As substituting for Te (site 2 of 4) in In3Ga3Se2Te4 (Cm) (1 in 12) was studied in r²SCAN+rVV10 (remark: doubtful: it includes the strain energy of another functional's geometry), where its substitution energy equals 1.13 eV.